Calculated properties

Calculations on ZrO2 (Pca2₁) doped with Sn at 6.25% of the cation sublattice ((111) film, +2% biaxial strain, one Zr30Sn2O64 SQS) with r2SCAN+rVV10 yield an effective coordination number of Sn of 5.9, a mean bond length of Sn of 2.090 Å, an effective coordination number of Zr of 6.5, a mean bond length of Zr of 2.149 Å, an effective coordination number of O of 3.3 and a mean bond length of O of 2.146 Å.